RuCo3Rh (R3m) was studied in PET-OMat-S (machine-learned potential), where its cell volume per atom equals 12.3 Å^3/atom. Pb3Mn5S8 (P3m1) was studied in PET-OMat-S (machine-learned potential) (remark: not the ground state; without LO-TO splitting), where its top zone-centre optical mode equals 292 cm^-1. S2I (C2/m) was studied in rev-vdW-DF2, where its cell volume per atom equals 26.8 Å^3/atom. C7H5N (Pc) was studied in r2SCAN+D3(BJ) (remark: doubtful), where its orientationally averaged effective hole mass (harmonic average) equals 5.827 m0. Within PBEsol, NaCl-type neptunium phosphide is found to have a density of states within about 0.2 eV of the Fermi energy of 3.303 states/eV per atom, a Fermi-surface average of v_F of 0.915 10⁵ m/s, a spin polarisation in the vicinity of the Fermi level of 87.33 %, a Hill shear modulus of 34.78 GPa, an aggregate Young's modulus Y (VRH) of 93.67 GPa and an elastic constant C11 of 277.9 GPa. Within LDA+U, lead ferrotantalate (Pmm2) (remark: not the ground state) is found to have a magnetization M of 0.50 μB per atom. Within r2SCAN+D3(BJ), magnesium thioindate (P63mc) (uniaxial strain ε = +0.5% along [1-100]) is found to have an a-axis lattice constant of 3.983 angstrom, a lattice parameter c of 23.85 angstrom, a density of 3.886 g cm⁻³, an average nearest-neighbour interatomic distance of 2.475 angstrom, a distance from magnesium to the closest atom in its first coordination shell of 2.367 angstrom and a first-shell Mg bond distance (max.) of 2.603 angstrom. As measured, unstrained MgIn2S4 (spinel, Fd-3m) has a density of 4.132 g/cm³ (X-ray density). Within r²SCAN, TaV3Pd4 (Fmm2) is found to have a density of states within about 0.4 eV of the Fermi energy of 0.849 states/eV per atom. La4Al3 (R-3) was studied in PBEsol, where its computed E_gap equals 0.00 eV. Y2CoWO6 (R-3) (spins ferromagnetic) was studied in HSE06, where its max. atomic spin moment m_s equals 2.028 μB. Within r2SCAN+rVV10, CaNi2Sb2O4Se2 (I4/mmm) (under uniaxial strain of +2.4% in the [110] direction, other dimensions fixed) is found to have a computed E_gap of 0.00 eV. Within SevenNet-0 (machine-learned potential), Mn2CoMg (F-43m) (remark: not the ground state) is found to have a formation enthalpy of 0.23 eV per atom. Na2CaHfTe4 (P2/m) (ε_biax = -1% in the (010) plane) was studied in HSE06, where its computed min. direct gap equals 0.945 eV, its energy relative to the unstrained structure equals 1.228 meV atom⁻¹ and its average in-plane stress (σ_xx + σ_yy)/2 (tensile > 0) equals -0.652 GPa. Within r²SCAN, Hf4N3 (C2/m) is found to have a distance from nitrogen to the closest atom in its first coordination shell of 2.205 angstrom and a first-shell N bond distance (max.) of 2.271 angstrom. Within EAM (force field), Co4Al3Ni (Immm) is found to have a lowest q = 0 optical phonon frequency ν_opt (minus sign if imaginary) of 32.48 cm^-1. AuCd4 (I4/m) was studied in r²SCAN, where its computed E_gap equals 0.00 eV.